First-principles data

fluorinated anatase TiO2(101), with 5.2 terminal F and 5.2 bridging F per nm², O atom (bonded to C, and to Ti of the surface) of intact adsorbed acetic acid, coverage 0.86 per nm² by r2SCAN on r2SCAN+rVV10 geometries -> net Bader charge of the oxygen atom in the ground state -1.20 e, q<sub>Bader</sub>(O) with the core hole (hole charge included) -0.71 e, adsorbate's uptake of Bader electrons in response to core ionisation (overstates the charge transfer) 0.19
monoclinic ZrO<sub>2</sub>, substitutional magnesium impurity at the zirconium site neighboring a vacancy on the oxygen sublattice, net charge -2, at the O lattice position having 4 Zr atoms 2.15 to 2.27 Å away by r2SCAN (remark: the vacancy's electrons may be shared out unevenly) -> atoms-in-molecules (AIM) charge of one oxygen atom 3.0 Å from the defect's center -1.32 e, atoms-in-molecules (AIM) charge of one zirconium atom 3.0 Å from the defect's center 2.30 e, avg. Bader charge (2 O sites, 3.1 Å from defect center) -1.33 e, atoms-in-molecules (AIM) charge of one oxygen atom 3.2 Å from the defect's center -1.33 e, atoms-in-molecules (AIM) charge of one zirconium atom 3.3 Å from the defect's center 2.65 e, atoms-in-molecules (AIM) charge of one oxygen atom 3.4 Å from the defect's center -1.38 e
hydroxylated rutile SnO<sub>2</sub>(110) with 4.7 terminal and 4.7 bridging OH per nm², surface O atom (bonded to Sn, and to Sn of the adsorbate; accepting an H bond from O; level with the adsorbate-free surface's top heavy atom) beside the adsorbed product of the step (O)2Sn(NMe2)2* + H2O → (O)2Sn(NMe2)(OH)* + HNMe2 (earlier: Sn(NMe2)4 binds at O-H and loses NMe2 as HNMe2, then the grafted group loses NMe2 as HNMe2 to another O-H), 0.78 nm⁻² coverage by r2SCAN on r2SCAN+rVV10 geometries (remark: one NMe2 had taken a further hydrogen beforehand, which the equation doesn't show; the product may have lower forms) -> net Bader charge of the oxygen atom in the ground state -1.23 e, q<sub>Bader</sub>(O) with the core hole (hole charge included) -0.75 e
hydroxylated (0001) surface of hexagonal La<sub>2</sub>O<sub>3</sub> with 10.0 OH groups per nm², surface O atom (bonded to 2 La, and to Si of the adsorbate; accepting an H bond from O; level with the adsorbate-free surface's top heavy atom) beside the adsorbed product of the step O-H* + SiH3(NiPr2) → O-SiH3* + HNiPr2, 0.83 nm⁻² coverage by r2SCAN on r2SCAN+rVV10 geometries (remark: one of several forms of this termination; the surface is metastable, as it has a lower form; the product may have lower forms) -> net Bader charge of the oxygen atom in the ground state -1.56 e
bare (10-10) facet of hexagonal wurtzite ZnO, surface O atom (bonded to 2 Zn, and to Si of the adsorbate; level with the adsorbate-free surface's top heavy atom) beside reacted SiH4 (split into SiH3 (on O) and H (on Zn)), 0.75 nm⁻² coverage by r2SCAN on r2SCAN+rVV10 geometries (remark: other products may be lower) -> net Bader charge of the oxygen atom in the ground state -1.50 e, q<sub>Bader</sub>(O) with the core hole (hole charge included) -0.91 e
α-quartz GeO2 [P3121], Y on Ge's site next to interstitial H, charge 0 by r2SCAN -> atoms-in-molecules (AIM) charge of one oxygen atom 3.2 Å from the defect's center -1.27 e, atoms-in-molecules (AIM) charge of one germanium atom 3.2 Å from the defect's center 2.49 e, atoms-in-molecules (AIM) charge of one oxygen atom 3.5 Å from the defect's center -1.26 e, atoms-in-molecules (AIM) charge of one germanium atom 3.6 Å from the defect's center 2.48 e, atoms-in-molecules (AIM) charge of one oxygen atom 3.7 Å from the defect's center -1.26 e, atoms-in-molecules (AIM) charge of one oxygen atom 3.9 Å from the defect's center -1.27 e
TiN(111)/orthorhombic Hf<sub>0.5</sub>Zr<sub>0.5</sub>O<sub>2</sub>/TiN(111) stack with 5.6 additional O atoms per nm², O atom (bonded to 2 Ti at 2.02 Å and 2 Zr at 2.08 to 2.80 Å; 2.3 Å from the defect's centre; 1.4 Å outside the electrode's outer plane that the polarization points away from) at interstitial F (2.1 Å into the orthorhombic Hf0.5Zr0.5O2 from the electrode's outer plane that the polarization points away from) in a stack by r2SCAN (remark: one small model of the interface; the oxide has a head-to-head domain wall) -> ground-state net Bader charge on the oxygen atom -1.32 e
2H-MoS<sub>2</sub>, substitutional fluorine impurity at the sulfur site neighboring a substitutional oxygen impurity at the sulfur site, 2H polytype, at the measured lattice, charge -1, atom: O with 3 Mo at 1.99 to 2.06 Å and 1 F at 2.55 Å, part of the defect by r2SCAN -> net Bader charge on O in the ground state -1.07 e
monoclinic HfO<sub>2</sub> [P2<sub>1</sub>/c, no. 14], substitutional indium impurity at the hafnium site neighboring a substitutional indium impurity at the hafnium site, charge state 0 by r2SCAN -> atoms-in-molecules (AIM) charge of one oxygen atom 1.3 Å from the defect's center -1.33 e, atoms-in-molecules (AIM) charge of one oxygen atom 2.0 Å from the defect's center -0.71 e, atoms-in-molecules (AIM) charge of one oxygen atom 2.4 Å from the defect's center -1.29 e, atoms-in-molecules (AIM) charge of one oxygen atom 2.7 Å from the defect's center -1.33 e, atoms-in-molecules (AIM) charge of one oxygen atom 2.9 Å from the defect's center -1.33 e, atoms-in-molecules (AIM) charge of one oxygen atom 3.0 Å from the defect's center -1.35 e
an extra O atom in amorphous Zr41Si11N48, in one cell, at the highest saddle of the easiest endless path, with nearby atoms Zr 2.04, Zr 2.06, Si 2.36 Å away by r2SCAN (remark: a learned potential made the glass) -> q<sub>Bader</sub>(O) -1.30 e, estimated partial volume per O atom 1.9 Å³, largest single-atom displacement in the host matrix (species: N) 0.42 Å
HfSiO<sub>4</sub> [I4<sub>1</sub>/amd, no. 141], substitutional titanium impurity at the hafnium site neighboring a vacancy on the hafnium sublattice, charge -2, atom: O with 1 O at 1.49 Å and 1 Si at 1.70 Å, 1.8 Å from the defect by r2SCAN -> net Bader charge on O in the ground state -0.77 e, Bader charge difference Δq of O (defective minus pristine crystal) 0.71 e